Calculated properties

| formula | case | functional | remark | solution energy at the most stable site (relative to the free gas, negative if bound, median of 5 cells) [eV] | ZPE-corrected solution energy at the most stable site (relative to the free gas, negative if bound, median of 5 cells) [eV] |
|---|---|---|---|---|---|
| normal-density amorphous SiO<sub>2</sub> generated by bond switching | one triplet O2 molecule | r2SCAN+rVV10 | the glass is a bond-switching model; the search can miss sites where the gas takes an electron or reacts; in some cells a structure isn't fully relaxed | -0.32 | -0.29 |